Calculated properties

Formula; Case; Method; Remark; Result
amorphous In-Zn oxide (In:Zn = 1:1); O atom (bonded to 4 In at 2.16 to 2.35 Å), defect-free, quenched sample 4; LAK on r2SCAN geometries; "such values missed their lab check; a learned potential made the glass"; C_Q(¹⁷O) 1.74 MHz
glassy InGaZnO4; "O atom (bonded to 2 In, 1 Ga and 1 Zn; 2.86 Å from the defect) at an O vacancy holding one H (charge -1; as H on metal; the missing O was bonded to 2 Ga and 1 Zn; nearest metals Ga at 1.9 Å, Zn at 2.1 Å, Ga at 2.7 Å, Ga at 3.1 Å and Zn at 3.4 Å)"; LAK on r2SCAN geometries; "such values missed their lab check; a learned potential made the glass; it may ionize in a larger cell; metals trap two of the electrons, and in HSE06 such forms are almost never as stable as charge +1"; C_Q(¹⁷O) 2.21 MHz
amorphous InGaZnO_x (In/Ga/Zn molar ratio 1/2/1); "O atom (of a hydroxyl; neighbours Zn at 2.03 Å (which has 4 O), Zn at 2.05 Å (4 O), Zn at 2.17 Å (3 O); H at 0.966 Å; 0.97 Å from the defect) at an O vacancy holding two H (charge +2; as one H on metal and a hydroxyl; the missing O was bonded to 1 In, 2 Ga and 1 Zn; nearest metals Zn at 1.8 Å, In at 2.0 Å, Ga at 2.4 Å, Ga at 2.8 Å and Ga at 3.2 Å)"; HSE06 on r2SCAN geometries; "such values missed their lab check; a learned potential made the glass; includes a lasting rearrangement of the glass"; "C_Q(¹⁷O) -6.76 MHz; electric field gradient asymmetry parameter 0.27"
amorphous InGaZnO_x (In/Ga/Zn molar ratio 3/1/2); O atom (bonded to 3 In and 1 Zn at 2.09 to 2.29 Å), pristine structure from quench run 7; r2SCAN; "such values missed their lab check; a learned potential made the glass; the sign means little, as η is near 1"; "C_Q(¹⁷O) -2.20 MHz; electric field gradient asymmetry parameter 0.96"